First-principles data

* TiMoS4 (R3m), -1.6% uniaxial strain along [1-100]: HSE06+D3(BJ) computed band gap 0.0 eV
* Ba2SnPbO6 (C2/m), +1% uniaxial strain along [100]: LMBJ computed band gap 1.3 eV
* 6H-cadmium diiodide (P3m1): evGW0@r2SCAN computed band gap 3.9 eV [expt.: CdI2 (phase not stated): band gap 3.5 eV]
* BaSrBeAs2 (Cmc2_1): HSE06 computed band gap 0.3 eV